DFT results

formula & space group & functional & net magnetic moment μ [μB per atom] \\
\hline
BaLa$_2$Cu$_2$ZnSb$_4$ & I$\bar{4}$2d, tetragonal & r2SCAN+rVV10 & 0.00 \\
Ir3AlSi3 & P41212 & r²SCAN & 0.00 \\
KYHf$_3$CN$_4$ & P6$_3$mc, hexagonal & r²SCAN & 0.00 \\
AsSe2 & P-3m1 & rev-vdW-DF2 & 0.00 \\
Fe$_2$CoNi$_8$ & C2/m, monoclinic & r²SCAN & 1.20 \\
Th3PaC4 & Fmm2 & r²SCAN & 0.00 \\
MgBe$_4$Te$_4$S & R3m, rhombohedral & r2SCAN+rVV10 & 0.00 \\
Ta3Mo3N4 & P4mm & r²SCAN & 0.00 \\
Ag$_2$ZnSiO$_4$ & P2$_1$/c, monoclinic & r²SCAN & 0.00 \\
LiLuF$_4$ & Pnma, orthorhombic & r²SCAN & 0.00 \\
Na2CuAuO4 & P2/m & r2SCAN+U & 0.00 \\
CdAl$_2$SiP$_4$ & I$\bar{4}$2m, tetragonal & r2SCAN+rVV10 & 0.00 \\
Fe2Zn & I4/mmm & r²SCAN & 1.71 \\
Mg$_{11}$CdO$_{12}$ & P$\bar{3}$m1, trigonal & HSE06 & 0.00 \\
AlSi31C28N4 & P-43m & r²SCAN & 0.00 \\
Ba$_8$O$_7$ & P4/mmm, tetragonal & r2SCAN+rVV10 & 0.00 \\
Fe$_2$O(PO$_4$) & C2/c, monoclinic & r2SCAN+U & 0.00 \\
BiTa3S6 & P6322 & HSE06 & 0.00 \\
Li3CuS8 & Pc & r²SCAN & 0.00 \\
K2ReN3 & Cmcm & r²SCAN & 0.00 \\
Ba2CeO4 & Pbam & r²SCAN & 0.00 \\
FeCoPt$_2$ & P4/mmm, tetragonal & r²SCAN & 1.50 \\
ZnTiO$_3$ & Ima2, orthorhombic & r²SCAN & 0.00 \\
CrRh$_3$O$_6$ & R$\bar{3}$, rhombohedral & r²SCAN & 0.00 \\